Computed values

r2SCAN+rVV10 run on organosilicate glass (SiCOH) with one methyl group to three Si (modelled as Si30C10O55H30), reaction Si-CH3 + CH3OH → Si-OCH3 + CH4 of one molecule with one Si-CH3 bond, at one 1.83 Å bond picked for a low transition state, with the attacked Si bonded to 3 O and 1 C, and the leaving C to 3 H and 1 Si at angles of 108°, 112° and 113° to the bond, before the molecule comes (remark: the glass is a bond-switching model) finished: Bader charge of the attacked Si = 3.15 e, Bader charge of the leaving C = -0.74 e
r2SCAN+rVV10 run on amorphous Al2SiO5, reaction Si-O + H2 → Si-H + H-O of one molecule with one Si-O bond, at one 1.61 Å bond picked as typical, with the attacked Si bonded to 4 O, and the leaving O to 2 Si at an angle of 144° to the bond, before the molecule comes (remark: a learned potential made the glass) finished: Bader charge of the attacked Si = 3.25 e, Bader charge of the leaving O = -1.64 e
r2SCAN+rVV10 run on amorphous MgSiO3 network, reaction Si-O + HCl → Si-Cl + H-O of one molecule with one Si-O bond, in the product, for one typical 1.6 Å Si–O bond, with the attacked Si bonded to 4 O and the leaving O to 1 Si and 2 Mg at 103° and 137° to the bond (remark: a learned potential made the glass; other bonds change too; the molecule splits at another bond first) finished: Bader charge of the attacked Si = 3.16 e, Bader charge of the leaving O = -1.45 e, Bader charge of the molecule's Cl = -0.82 e, Bader charge of the transferred H = 0.62 e
r2SCAN+rVV10 run on hydrogenated amorphous Si network (H12Si108) in which 10% of the atoms are H, reaction Si-H + HCl → Si-Cl + H2 of one molecule with one Si-H bond, at one 1.5 Å bond picked as typical, with the attacked Si bonded to H at 1.50, Si at 2.33, Si at 2.35 and Si at 2.48 Å, and the leaving H to 1 Si, with the molecule beside it, before it reacts (remark: a learned potential made the glass) finished: Bader charge of the attacked Si = 0.40 e, Bader charge of the leaving H = -0.61 e, Bader charge of the molecule's Cl = -0.43 e, Bader charge of the transferred H = 0.33 e
r2SCAN+rVV10 run on a-SiOₓ (x = 1.75, Si40O70 model), reaction Si-O + HBr → Si-Br + H-O of one molecule with one Si-O bond, at one 1.63 Å bond picked for a low transition state, with the attacked Si bonded to 3 O and 1 Si, and the leaving O to 2 Si at an angle of 129° to the bond, in the product (remark: the glass is a bond-switching model) finished: Bader charge of the attacked Si = 2.31 e, Bader charge of the leaving O = -1.50 e, Bader charge of the molecule's Br = -0.67 e, Bader charge of the transferred H = 0.68 e
r2SCAN+rVV10 run on amorphous Si4O5N2, reaction Si-N + H2 → Si-H + H-N of one molecule with one Si-N bond, at one 1.8 Å bond picked for a low transition state, with the attacked Si bonded to 3 N and 1 O, and the leaving N to 3 Si at angles of 88° and 129° to the bond, with the molecule beside it, before it reacts (remark: a learned potential made the glass) finished: Bader charge of the attacked Si = 3.09 e, Bader charge of the leaving N = -2.31 e, Bader charge of the molecule's attacking H = -0.01 e, Bader charge of the transferred H = 0.01 e